When AgCdInS3 (space group Cc) is calculated with r²SCAN+rVV10, the density is 4.86 g/cm³ and the crystal binding energy relative to isolated atoms is 3.35 eV per atom.
We ran r²SCAN+rVV10 on CuMgGaSe3 (space group Cm) and found that its incompressibility is 63 GPa.